Computed values

HSE06 ΔSCF on r2SCAN geometries predicts that an O atom (neighbours Ga at 1.86 Å (which has 4 O), Ga at 1.90 Å (4 O), Ga at 2.00 Å (5 O)) in amorphous InGaZnO4 (defect-free, quenched sample 4) (remark: not checked against measurements; a learned potential made the glass) has an EB(O 1s) − ⟨EB(O 1s, defect-free film)⟩ of 0.60 eV.

HSE06 ΔSCF on r2SCAN+rVV10 geometries gives an O atom (in C4H10AlO4; bonded to C and Al; accepting an H bond from O) of the adsorbed product of the step O-AlMe(OiPr)* + O3 → O-Al(OiPr)(OOOMe)* (earlier: AlMe2(OiPr) monomer binds at O-H and loses Me as CH4) on hydroxylated α-cristobalite SiO2(101) (single silanols, 4.9 OH/nm²) (coverage 0.61 per nm²) (remark: not checked against measurements; the product may have lower forms) an O 1s XPS chemical shift vs. the O atom bonded to C and Al in gas-phase dimethylaluminium isopropoxide (DMAI) of 0.31 eV.

LAK ΔSCF on r2SCAN geometries predicts that an O atom (neighbours Zn at 1.96 Å (which has 4 O), In at 2.16 Å (5 O), In at 2.31 Å (5 O), In at 2.38 Å (6 O); 2.37 Å from the defect) at an O vacancy (charge +2; the missing O was bonded to 4 In; nearest metals In at 2.0 Å, In at 2.1 Å, In at 2.3 Å, In at 2.6 Å and In at 3.4 Å) in In-Zn-O in the amorphous phase (In:Zn at. ratio 2:1) (remark: not checked against measurements; a learned potential made the glass; without the cell's charged background, about 0.2 eV higher per unit of positive charge) has an EB(O 1s) − ⟨EB(O 1s, defect-free film)⟩ of 0.05 eV.